Cu2ZnZr3 (space group Fd-3m, No. 227)
functional: r2SCAN meta-GGA
interband contribution to ε2 at 0.5 eV: 90
interband contribution to ε2 at 0.75 eV: 68
interband contribution to ε2 at 1 eV: 49
interband contribution to ε2 at 1.25 eV: 41
interband contribution to ε2 at 1.5 eV: 32
interband contribution to ε2 at 2 eV: 24

Au2Ba2Sn3 (space group Cmcm, No. 63)
functional: r2SCAN meta-GGA
interband contribution to ε2 at 3 eV: 12
interband contribution to ε2 at 5 eV: 5.8

Y4Ru2Ag (space group R-3m)
functional: r2SCAN meta-GGA
interband contribution to ε2 at 0.5 eV: 51
interband contribution to ε2 at 0.75 eV: 47
interband contribution to ε2 at 1 eV: 36
interband contribution to ε2 at 1.25 eV: 26
interband contribution to ε2 at 1.5 eV: 27
interband contribution to ε2 at 2 eV: 20

Au4Sb (space group Imma, No. 74)
functional: r2SCAN meta-GGA
interband contribution to ε2 at 3 eV: 13
interband contribution to ε2 at 5 eV: 5.4